Task: estimate the LDA result for orthorhombic OsW2B2 [Pnnm] (compare: mixture).
Answer: calculated band gap in LDA 0.00 eV